Computed values

When orthorhombic lutetium rhodium boride (Lu2Rh5B4) (Fmmm) is calculated with HSE06 hybrid DFT (remark: doubtful: it includes the strain energy of another functional's geometry), the heat of formation is -0.89 eV per atom.
When a cadmium dopant on a mercury site (Cd_Hg) in orthorhombic silver mercury tin selenide (Ag2HgSnSe4) (Pmn21) (1 in 4) is calculated with HSE06 hybrid DFT (remark: doubtful: it includes the strain energy of another functional's geometry), the substitutional energy is -0.91 eV.
We ran r²SCAN+SOC on tetragonal Ti-Pd-Cu compound Ti2PdCu2 (P4/nmm) (remark: doubtful: it includes the strain energy of another functional's geometry) and found that its heat of formation is -0.33 eV per atom.
We ran HSE03 on the (1 0 0) facet of monoclinic vanadium platinum nitride (V3PtN) (C2/m) (13.2 Å film) (remark: doubtful: it includes the strain energy of another functional's geometry) and found that its surface formation energy is 2.69 J/m2.
We ran r2SCAN meta-GGA on monoclinic Sr5N2Se2 (C2/m) and found that its electron effective mass m* is 0.28 m0.
When neutral antisite cadmium on the tin sublattice (Cd_Sn) (site 2 of 2) in orthorhombic Cs-K-Cd-Sn compound CsKCdSn (Amm2) (32-atom cell, from the pure elements) is calculated with r2SCAN meta-GGA, the E_f is 1.40 eV.
We ran SCAN+rVV10 on a neutral niobium vacancy (V_Nb) in tetragonal lithium silver niobium selenide (LiAg2NbSe4) (P-42m) (32-atom cell, from the pure elements) (remark: doubtful: it includes the strain energy of another functional's geometry) and found that its E_f is 5.71 eV.
We ran DFT (PBEsol) on the (10-10) surface of Y3AsS2 (P-3m1) (10.2 Å film) and found that its surface formation energy is 1.35 J/m2.
When a (001)-cut slab of Hf-Nb-Mo compound HfNb6Mo2 (about 9 Å thick (on the ordered crystal's own axes), with Ta for the outermost Nb) is calculated with HSEsol+SOC, the WF is 3.81 eV.
When triclinic Ru-Pt-Ag-Cu compound Ru3Pt3Ag4Cu4 (P-1) is calculated with DFT (PBEsol), the calculated bandgap is 0.00 eV.
We ran HSE12s on a bismuth dopant on a tellurium site (Bi_Te) (site 1 of 2) in trigonal W3NbSe6Te2 (P3m1) (1 in 6) (remark: doubtful: the average over energy may be far from the value at the Fermi level itself, and can even change the other way) and found that its average DOS within approximately ±0.4 eV of the Fermi level is 0.363 states/eV per atom.
We ran DFT (PBEsol) on a (100)-cut slab of Mo-Ir compound MoIr8 (about 8 Å thick ({110} on the underlying cubic axes)) and found that its WF is 4.95 eV.
We ran HSE12s on monoclinic potassium titanium oxide (KTi3O6) (P21/m) and found that its calculated bandgap is 0.00 eV.
When orthorhombic manganese copper oxide (Mn3CuO4) (Fmmm) is calculated with r2SCAN meta-GGA, the average volume per atom is 11.3 Å3/atom.
We ran r²SCAN+D4 on neutral antisite bismuth on the copper sublattice (Bi_Cu) in rhombohedral Cs-Cu-Bi compound Cs5CuBi2 (R-3m) (32-atom cell, from the pure elements) and found that its E_f is 0.23 eV.
We ran HISS on neutral antisite ruthenium on the phosphorus sublattice (Ru_P) (next to 8 Ru and 1 Ti) in orthorhombic titanium ruthenium phosphide (TiRu3P2) (Pmc21) (24-atom cell) and found that its average DOS within approximately ±0.4 eV of the Fermi level is 0.253 states/eV per atom.